A surface Zn atom (bonded to 3 O, and to N of the adsorbate; 1.5 Å below the adsorbate-free surface's top heavy atom; one of 2 alike) beside intact adsorbed SiMe2(NMe2)2 on bare amorphous InGaZnO4 (coverage 0.86 per nm²) was studied in r2SCAN on r2SCAN+rVV10 geometries (remark: one small patch, and a learned potential made the glass), where its net Bader charge of the zinc atom in the ground state equals 1.27 e, its atoms-in-molecules (AIM) charge on Zn with the core vacancy present and its charge counted equals 1.84 e and its range of initial-state Zn 2p3/2 core-level shifts among like atoms (max − min) equals 0.15 eV.
The Sb(Zn) defect in zincite (ZnO) (charge +1) was studied in r2SCAN, where its ⟨q_Bader⟩ over 2 Zn atoms at 3.5 Å from the defect centre equals 1.27 e.